DFT results

With LDA on PBEsol geometries, we obtain for randomly distributed Ag_Cu substitutional defects in Cu (Fm-3m, No. 225) (12.0 defects per 100 lattice sites) a DOS at EF of 0.30 states/(eV atom).

Calculations on amorphous Ir48Ta12N40 (melt-quenched) with LDA on PBEsol geometries (remark: some light atoms bonded to each other; its elements have begun to separate, so it may depend on the cell's size; not fully relaxed; a learned potential made the glass) yield a DOS at EF of 0.56 states/(eV atom).

Calculations on randomly distributed Mo_W substitutional defects in W (Im-3m, No. 229) (25.0 defects per 100 lattice sites) with LDA on PBEsol geometries yield a DOS at EF of 0.48 states/(eV atom).

Calculations on a free-standing 1.24 nm thick (100) film of Nb3Al (Pm-3n) (9 atomic layers, both faces Al/Nb-terminated) with PBEsol on rescaled r²SCAN geometries (remark: functionals differ widely on its moments) yield a DOS at EF of 1.31 states/(eV atom).

Calculations on a-Mo48Si12O40 (liquid-quenched) with LDA on PBEsol geometries (remark: its elements have begun to separate, so it may depend on the cell's size; a learned potential made the glass) yield a DOS at EF of 0.39 states/(eV atom).

Calculations on an unsupported (112) film with a thickness of 0.91 nm, made of Al3Ti intermetallic (I4/mmm, No. 139) (D0₂₂ structure, 4 atomic layers) with r2SCAN (remark: magnetic here, unlike the bulk, perhaps spuriously; functionals differ widely on its moments) yield a DOS at EF of 0.463 states/(eV atom).

With RPBE on rescaled r²SCAN geometries, we obtain for an isolated [110] nanowire with a diameter of 0.48 nm, made of Al3Zr intermetallic (I4/mmm, No. 139) (Strukturbericht D0₂₃, 6 atoms per translational repeat, stoichiometry Al4Zr2) a DOS at EF of 0.762 states/(eV atom).

With LDA on PBEsol geometries, we obtain for a-Ta36Si54C10 (liquid-quenched) (remark: some light atoms bonded to each other; a learned potential made the glass) a DOS at EF of 0.42 states/(eV atom).

With PBEsol, we obtain for randomly distributed Pt_Ir substitutional defects in Ir (Fm-3m, No. 225) (5.8 defects per 100 lattice sites) a DOS at EF of 0.90 states/(eV atom).

Calculations on amorphous Ta48Al12N40 (melt-quenched) with LDA on PBEsol geometries (remark: a learned potential made the glass) yield a DOS at EF of 0.38 states/(eV atom).

Calculations on amorphous Ru36Ta54C10 (melt-quenched) with LDA on PBEsol geometries (remark: a learned potential made the glass) yield a DOS at EF of 0.72 states/(eV atom).

Calculations on randomly placed interstitial O atoms in CoSi (P213) (6.2 per 100 lattice sites, begun with parallel moments) with LDA on PBEsol geometries yield a DOS at EF of 0.36 states/(eV atom).